Computed values

According to r²SCAN+rVV10, CsCl-type EuTe has a Eu 5d contribution to N(E_F) in states per eV per Eu atom of 0.078, a Eu 4f contribution to N(E_F) in states per eV per Eu atom of 0.30, a Te 5s contribution to N(E_F) in states per eV per Te atom of 0.002 and a Te 5p contribution to N(E_F) in states per eV per Te atom of 0.057. At the DFT (r2SCAN) level, the scandium niobium carbide Sc2NbC2 (R-3m) shows a spectral reflectance R(λ) at 450 nm of 32 %, a spectral reflectance R(λ) at 550 nm of 41 %, a spectral reflectance R(λ) at 633 nm of 47 % and a spectral reflectance R(λ) at 650 nm of 49 %. According to r²SCAN+rVV10, the rubidium gold telluride RbAuTe2 (P4/mbm) has a volume of 34.7 Å3/atom. According to r²SCAN+rVV10, the strontium telluride SrTe3 (P-421m) has a modulus of rigidity of 20.3 GPa, a Young modulus of 50.5 GPa, a Poisson's ratio of 0.25, a mass density of 5.96 g/cc, a bulk modulus −V(∂P/∂V) of 33.1 GPa and a Ranganathan–Ostoja-Starzewski anisotropy index of 0.78. According to r²SCAN+rVV10, the protactinium selenide PaSe5 (Cmcm) has an imaginary part of the interband dielectric function at 3 eV of 7.6 and an imaginary part of the interband dielectric function at 5 eV of 5.0. At the DFT (r2SCAN) level, Ca2IrPd3Ge4 (P-4m2) shows an unscreened plasma energy of the conduction electrons of 4.66 eV, a lowest bare plasma energy over all polarisations of 2.07 eV, a lowest plasmon energy ħω_pl of 14.10 eV, a −Re(ε)/Im(ε) at a wavelength of 633 nm of 0.42, a solar absorptivity of the opaque material of 37 % and a luminous transmittance of a 10 nm thick film of 33 %. According to r²SCAN shifted to the HSE06 gap, Li2AsHS4 (Pmn21) has a refractive index n_a at 589 nm of 2.15, a refractive index n along [010] at λ = 589 nm of 2.16 and a refractive index n in the crystallographic c direction at λ = 589 nm of 2.15. According to r²SCAN+rVV10, the yttrium scandium zirconium antimonide Y2ScZrSb4 (P2/m) has an unscreened plasma energy of the conduction electrons of 3.56 eV, a lowest bare plasma energy over all polarisations of 3.46 eV, a lowest plasmon energy ħω_pl of 15.59 eV, a solar absorptivity of the opaque material of 57 %, a luminous transmittance of a 10 nm thick film of 30 % and a spectral extent of optical hyperbolicity of 0.00 eV.